Within PBEsol, a neutral Al antisite on the Li site in LiMoOsAl (F4̄3m) (pure-element reservoirs, 32-atom supercell) is found to have a formation energy E_f of 0.11 eV.
Within HSE06, Zn replacing Cd in CdSnAsSb (Cc) (1/8 substitution) is found to have a substitution energy of -0.09 eV.
The (112̄0) face of Ti₄AlSiN₂ (P6̄m2) (film thickness 5.9 Å) was studied in HSE12s (remark: doubtful: it includes the strain energy of another functional's geometry), where its surface energy σ equals 2.29 J m-2.
The (010) face of CuCd₂GaS₄ (Cm) (film thickness 3.9 Å) was studied in HSE03, where its computed electronic band gap equals 2.47 eV.